DFT results

r²SCAN predicts that Sc4GaO in Cmcm has an optical dielectric constant (real part, 633 nm) of 1.1 and an imaginary relative permittivity (2nk) at 633 nm of 20.
r²SCAN+rVV10 predicts that As2Se2S in R-3m has a conduction-band density-of-states effective mass of 0.20 m_e, a CB effective density of states at 300 K of 2.2e+18 cm⁻³, an energy separation to the next conduction band of 0.28 eV, a hole effective mass of 0.42 m_e, a density-of-states mass md* for holes of 0.80 m_e and a Nv at 300 K of 1.8e+19 cm⁻³.
r²SCAN gives AgPtBr2F4 in C2/m a plasma energy of 2.32 eV, a √⟨v_F²⟩ of 3.18 ×10⁵ m/s, a resistivity–mean free path product (ρλ) of 33.2 ×10⁻¹⁶ Ω m², a minimum plasma frequency of 0.59 eV, a maximum plasma frequency of 3.80 eV and a resistivity–mean free path product along the best axis of 13.6 ×10⁻¹⁶ Ω m².
r²SCAN predicts that ZrRu3Ga2 in P-3m1 has a zirconium 4d occupation number per atom of 2.9, an occupied Zr 4d band center relative to the Fermi level of -2.86 eV, a ruthenium 4d occupation number per atom of 7.4, an occupied Ru 4d band center relative to the Fermi level of -2.11 eV, a gallium 4s occupation number per atom of 1.0 and an occupied Ga 4s band center relative to the Fermi level of -7.22 eV.
r²SCAN+U gives U2NpO6 in P-3m1 a volume of 14 Å3/atom.
r²SCAN+rVV10 predicts that BaPbHgO2I2 in Cm has a hole band mass in a direction inclined at 3° to [001] of 0.79 m_e, a hole effective mass along the b axis of 1.2 m_e and an effective hole mass along a direction tilted 3° from the normal to the b–c plane of 6.3 m_e.
r²SCAN predicts that AgCu5S4 in Pmmn has a density of states at the Fermi level of 0.43 per eV per atom.
r²SCAN gives Ba3Co4Ge4 in I-43m an imaginary part of the interband dielectric function at 0.5 eV of 41, an imaginary part of the interband dielectric function at 0.75 eV of 41, an imaginary part of the interband dielectric function at 1 eV of 32, an imaginary part of the interband dielectric function at 1.25 eV of 30, an imaginary part of the interband dielectric function at 1.5 eV of 24 and an imaginary part of the interband dielectric function at 2 eV of 16.
r²SCAN+rVV10 gives AuTe2Br in Cm a first-neighbor distance r(Au–Te) of 2.69 angstrom and a first-neighbor distance r(Te–Br) of 2.95 angstrom.
r²SCAN + spin-orbit coupling gives elpasolite Cs2LiYBr6 a spin splitting of the valence band of 0.00 meV, a valence-band spin-splitting coefficient α of 0.00 eV Å, a conduction-band split-off energy of 0.060 eV, a spin-orbit-induced spin splitting in the conduction band of 0.00 meV and a CB spin-splitting coefficient α of 0.00 eV Å.
r²SCAN+rVV10 predicts that BaSe3 in P2_12_12 has an energy separation between the two highest valence bands of 0.00 eV.
HSE predicts that CrTe2F in R-3m has a computed single-spin-channel band gap of 0.38 eV.